First-principles data

Compound, Case, Functional, Remark, ¹¹⁵In NMR quadrupolar coupling parameter C_Q [MHz], Electric field gradient asymmetry parameter
amorphous phase of In-Ga-Zn-O with 4:2:3 cation stoichiometry, "In atom (bonded to 6 O; 2.53 Å from the defect) at interstitial H (charge +1; as a hydroxyl; nearest metals Zn at 2.5 Å, Zn at 2.5 Å, In at 2.5 Å, Ga at 2.8 Å and Ga at 2.8 Å)", r2SCAN meta-GGA, "such values missed their lab check, which had only other elements; a learned potential made the glass", -369, 0.27